Simulation summary

Formula & Space group & Case & Theory & Remark & Result \\
\hline
intermetallic Ir5CoAl4 & P4/mmm & - & HISS & - & density of states within about 0.2 eV of the Fermi energy 0.093 states/eV per atom; electron spin polarization in an energy window around EF 23.20 %; maximum atom-resolved spin moment 2.424 μ_B \\
Ca2ZnO3 & Immm & - & r2SCAN & doubtful & direction-averaged hole mass mh (harmonic mean) 1.185 m_e \\
HgZn3S4 (mercury zinc sulfide) & Amm2 & - & vdW-DF3-opt1 & - & calculated energy band gap 0.91 eV \\
neptunium(III) bromide(0001) surface & P6_3/m & 4.4 Å slab & PBEsol & doubtful: the gap is so narrow that the bands may be crossed or inverted & calculated energy band gap 0.13 eV \\
YPtP (yttrium platinum phosphide) & P-6m2 & - & WC & doubtful: it includes the strain energy of another functional's geometry & ΔHf -1.41 eV per atom \\
Ca6SSe3Te2 & C2/m & - & HSE06 & - & calculated energy band gap 2.52 eV \\
In5Ga2N7 (indium gallium nitride) & I-4m2 & - & r2SCAN & - & lattice constant a 3.422 Å; unit-cell parameter c 34.19 Å \\
infinite-layer CaCuO2 & - & selenium-for-oxygen substitution, 1 of 16 replaced & TM & doubtful: it includes the strain energy of another functional's geometry & energy of substitution 4.27 eV \\
intermetallic Ag7Al & C2/m & neutral antisite aluminum on the silver sublattice (next to 12 Ag), 32-atom simulation cell, Ag-rich chemical potentials & r2SCAN+D3(BJ) & doubtful & formation enthalpy -0.15 eV \\
orthorhombic nickel monogermanide(110) surface & - & 7.2 Å slab & PBEsol & - & density of states within about 0.2 eV of the Fermi energy 0.549 states/eV per atom \\
Al2PAs & P-4m2 & neutral antisite arsenic on the phosphorus sublattice, pure-element reservoirs, 32-atom supercell & LDA & doubtful: it includes the strain energy of another functional's geometry & formation enthalpy 0.23 eV \\
intermetallic Au2GaSn2(010) surface & Cmc2_1 & 13.0 Å slab & vdW-DF-cx & doubtful: it includes the strain energy of another functional's geometry & specific surface energy 0.57 J/m2 \\
plutonium ditelluride(001) surface & P4/nmm & 8.7 Å slab & r2SCAN & doubtful: it includes the strain energy of another functional's geometry & specific surface energy 0.32 J/m2 \\
intermetallic MgZrPdAg & F-43m & neutral antisite silver on the zirconium sublattice, pure-element reservoirs, 32-atom supercell & MS-PBEl & doubtful: it includes the strain energy of another functional's geometry & formation enthalpy 0.98 eV \\
Ga8Se5S3 & P3m1 & zinc-for-gallium substitution (site 2 of 8), 1 of 24 replaced & r2SCAN+rVV10 & doubtful & total spin magnetic moment of the cell 0.125 μ_B; maximum atom-resolved spin moment 0.014 μ_B \\
FrCdCl3 (francium cadmium chloride) & Pm-3m & zinc-for-cadmium substitution, 1 of 8 replaced & HSE06 & doubtful: it includes the strain energy of another functional's geometry & energy of substitution 0.30 eV \\